Computed values

Compound	Space group	Functional	Remark	Energy relative to the composition-weighted average of Cd4HgSeTe4 and Mg4HgSeTe4 in their Imm2 forms [meV/atom]
ordered Mg0.2Cd0.6Hg0.2Se0.2Te0.8	No. 8	LAK	doubtful: it includes the strain energy of another functional's geometry	5.714